DFT results

Compound, System, Method, Remark, "E_slab+ads − E_slab − E_ads,free [eV]"
Co(EtCp)2 adsorbed on α-cristobalite SiO2(101) with 4.9 single silanols per nm², "molecular adsorbate, areal density 0.61 nm⁻²", rev-vdW-DF2//r²SCAN+rVV10, the same calculation in r2SCAN+rVV10 missed its lab check, -0.78